MoSi2-type Cr2Al, Ni replacing Al, doped with 11.1% nickel / HSE / average DOS within approximately ±0.4 eV of the Fermi level: 0.480 states/eV per atom